{"formula": "alpha-quartz SiO2", "case": "C_{O}–F_{O} complex, μ_tot(q = +1) = 0 μB, μ_tot(q = 0) = 1 μB", "xc": "HISS", "remark": "this method missed its lab check", "(0/+1) charge transition level above the VBM [eV]": 2.05, "(0/+1) charge transition level below the CBM [eV]": 6.92}
{"formula": "HfZrO4", "sg": "P21", "case": "In on Zr's site, an ordered alloy", "xc": "DFT-HSE06", "remark": "the host's gap may be too narrow; not checked against measurements", "(−1/+1) charge transition level above the VBM [eV]": 0.92}
{"formula": "ordered In0.25Al0.75As", "sg": "P-43m, No. 215", "case": "point defect Cr_{i}, ordered phase of the alloy", "xc": "r2SCAN with HSE06 band edges", "remark": "a lower state may be missing; less sure for a partly filled d or f shell; a charge may not be stable", "(+1/+2) charge transition level above the VBM [eV]": 0.11, "(+1/+2) charge transition level below the CBM [eV]": 2.04}
{"formula": "C", "sg": "Fd-3m", "case": "Li on C's site, net spin 1 μB at charge -2 and 0 μB at charge -3", "xc": "HISS", "remark": "an unsure charge correction; this method missed its lab check", "(−3/−2) charge transition level above the VBM [eV]": 4.70, "(−3/−2) charge transition level below the CBM [eV]": 1.32}
{"formula": "ordered Ge0.25Si0.75", "sg": "P-4m2, No. 115", "case": "point defect Ce_{Si}, ordered alloy, Wyckoff 2g, site coordination 2 Si + 2 Ge, d_avg = 2.38 Å", "xc": "r2SCAN with HSE06 band edges", "remark": "less sure for a partly filled d or f shell; a charge may not be stable; this method missed its lab check", "(0/+1) charge transition level above the VBM [eV]": 0.51, "(0/+1) charge transition level below the CBM [eV]": 0.41, "(−1/0) charge transition level above the VBM [eV]": 0.61, "(−1/0) charge transition level below the CBM [eV]": 0.31}
{"formula": "rhombohedral Bi2Te3", "sg": "R-3m, No. 166", "case": "point defect Li_{Bi}", "xc": "DD-RSH-CAM + a hydrogenic model with r2SCAN's band mass", "remark": "spin-orbit coupling matters here, and is left out; this method missed its lab check", "(−1/0) charge transition level above the VBM [eV]": 0.00, "(−1/0) charge transition level below the CBM [eV]": 0.70, "(−2/−1) charge transition level above the VBM [eV]": 0.00, "(−2/−1) charge transition level below the CBM [eV]": 0.70}
{"formula": "alpha-AlF3", "sg": "R-3c, No. 167", "case": "point defect Se_{F}", "xc": "DFT-HSE06", "remark": "the host's gap may be too narrow; not checked against measurements", "(+1/+3) charge transition level above the VBM [eV]": 3.18, "(+1/+3) charge transition level below the CBM [eV]": 7.36, "(0/+1) charge transition level above the VBM [eV]": 4.40, "(0/+1) charge transition level below the CBM [eV]": 6.15, "(−1/0) charge transition level above the VBM [eV]": 6.73, "(−1/0) charge transition level below the CBM [eV]": 3.81}
{"formula": "zinc-blende BAs", "case": "Si_{As}–V_{B} complex, minimum-energy configuration at every charge state", "xc": "DFT-HSE06", "remark": "not checked against measurements", "(−1/0) charge transition level above the VBM [eV]": 0.65, "linear pressure coefficient of ε(0/-1) − E_VBM [meV/GPa]": -10, "d(E_C − E_T)/dp, 0/-1 level [meV/GPa]": 3}
{"formula": "monoclinic As2Se3", "case": "point defect Cd_{As}, Wyckoff position 4e, coordinated by 3 Se at 2.42 Å on average", "xc": "DFT-HSE06", "remark": "a charge may not be stable; not checked against measurements", "(+1/+3) charge transition level above the VBM [eV]": 0.16, "(+1/+3) charge transition level below the CBM [eV]": 1.88}
{"formula": "bixbyite Sc2O3", "case": "point defect W_{Sc}, 8a site, CN = 6 (O), d_avg = 2.12 Å", "xc": "DD-RSH-CAM", "remark": "spin-orbit coupling matters here, and is left out; less sure for a partly filled d or f shell; a charge may not be stable; the host's gap may be too wide", "(−3/−1) charge transition level above the VBM [eV]": 7.07, "(−3/−1) charge transition level below the CBM [eV]": 0.21}
{"formula": "orthorhombic GeSe", "case": "point defect Sn_{Se}", "xc": "DD-RSH-CAM", "remark": "a charge may not be stable", "(+2/+4) charge transition level above the VBM [eV]": 0.19, "(+2/+4) charge transition level below the CBM [eV]": 1.12}
{"formula": "AlN", "case": "point defect Tc_{Al}, μ_tot(q = +1) = 1 μB, μ_tot(q = 0) = 0 μB", "xc": "DFT-HSE06", "(0/+1) charge transition level above the VBM [eV]": 2.84, "(0/+1) charge transition level below the CBM [eV]": 2.75}
{"formula": "an extra Co atom in amorphous GeS2", "case": "mean over cells' lowest sites", "xc": "DFT-r2SCAN", "remark": "not checked against measurements; a learned potential made the glass; the guest binds to a flaw of the glass in some cells", "(−1/0) charge transition level above the VBM [eV]": 1.24}
{"formula": "ordered GeSe0.25S0.75", "sg": "P-1, No. 2", "case": "point defect I_{Se}, ordered phase of the alloy", "xc": "DFT-HSE06", "remark": "this method missed its lab check", "(−1/+1) charge transition level above the VBM [eV]": 1.44, "(−1/+1) charge transition level below the CBM [eV]": 0.19}
{"formula": "trigonal NbLiO3", "case": "point defect Br_{O}", "xc": "DFT-HSE06", "remark": "a lower state may be missing; a charge may not be stable; the host's gap is unsure; this method missed its lab check", "(0/+1) charge transition level above the VBM [eV]": 4.54, "(0/+1) charge transition level below the CBM [eV]": 0.59, "(−1/0) charge transition level above the VBM [eV]": 4.73, "(−1/0) charge transition level below the CBM [eV]": 0.40}
{"formula": "ordered In0.75Al0.25As", "sg": "P-43m, No. 215", "case": "point defect Se_{As}, ordered phase of the alloy", "xc": "DD-RSH-CAM + a hydrogenic model with r2SCAN's band mass", "remark": "spin-orbit coupling matters here, and is left out; this method missed its lab check", "(0/+1) charge transition level above the VBM [eV]": 1.15, "(0/+1) charge transition level below the CBM [eV]": 0.00}
{"formula": "an adatom of Cr on free-standing monolayer 1T-HfS2", "xc": "dielectric-dependent range-separated hybrid r2SCAN", "remark": "such values missed their lab check", "(+1/+2) charge transition level above the VBM [eV]": 0.90, "(+1/+2) charge transition level below the CBM [eV]": 2.16, "absolute (+2/+1) transition level (vacuum level = 0) [eV]": -6.60, "(0/+1) charge transition level above the VBM [eV]": 2.29, "(0/+1) charge transition level below the CBM [eV]": 0.77, "absolute (+1/0) transition level (vacuum level = 0) [eV]": -5.21}
{"formula": "CdTe", "case": "point defect Pb_{Cd}", "xc": "DD-RSH-CAM", "remark": "spin-orbit coupling matters here, and is left out; a charge may not be stable", "(+1/+2) charge transition level above the VBM [eV]": 0.28, "(+1/+2) charge transition level below the CBM [eV]": 1.69}
{"formula": "an extra Ge atom in amorphous Si2N2O", "case": "mean over cells' lowest sites", "xc": "DD-PBE0 on r2SCAN geometries", "remark": "not checked against measurements; a learned potential made the glass; the guest binds to a flaw of the glass in some cells", "(0/+2) charge transition level above the VBM [eV]": 2.29}
{"formula": "zinc-blende Si0.5Ge0.5", "sg": "F-43m, No. 216", "case": "point defect Re_{Si}, ordered alloy, ground-state structure in each charge state", "xc": "DD-r2SCAN", "remark": "not checked against measurements", "(0/+1) charge transition level above the VBM [eV]": 0.05, "linear pressure coefficient of ε(+1/0) − E_VBM [meV/GPa]": -9, "d(E_C − E_T)/dp, +1/0 level [meV/GPa]": -8}
{"formula": "ordered Mg0.5Zn0.5O", "sg": "Pmc2_1, No. 26", "case": "point defect N_{i}, ordered phase of the alloy", "xc": "r2SCAN with HSE06 band edges", "remark": "a lower state may be missing; the host's gap may be too narrow", "(0/+1) charge transition level above the VBM [eV]": 2.36, "(0/+1) charge transition level below the CBM [eV]": 1.51, "(−1/0) charge transition level above the VBM [eV]": 3.50, "(−1/0) charge transition level below the CBM [eV]": 0.37}
{"formula": "GaAs", "case": "point defect Os_{Ga}, minimum-energy configuration at every charge state", "xc": "DD-r2SCAN", "(0/+1) charge transition level above the VBM [eV]": 0.83, "linear pressure coefficient of ε(+1/0) − E_VBM [meV/GPa]": -6, "d(E_C − E_T)/dp, +1/0 level [meV/GPa]": 119}
{"formula": "ordered Ga0.125Al0.875N", "sg": "Cm, No. 8", "case": "point defect Pd_{Ga}, ordered phase of the alloy", "xc": "G₀W₀@r2SCAN + r2SCAN relaxation energies", "remark": "less sure for a partly filled d or f shell; an unsure finite-size correction; the host's gap may be too narrow; not converged with the cell's size; not checked against measurements", "(−3/−2) charge transition level above the VBM [eV]": 4.75}
{"formula": "β-Si3N4", "case": "Hf_{Si}–Mg_{Si} complex, minimum-energy configuration at every charge state", "xc": "DFT-r2SCAN", "remark": "its two charges lie on unlike sites or axes; one charge would lose its carrier to a band; not checked against measurements", "(−1/0) charge transition level above the VBM [eV]": -0.06, "linear pressure coefficient of ε(0/-1) − E_VBM [meV/GPa]": 9, "d(E_C − E_T)/dp, 0/-1 level [meV/GPa]": 5}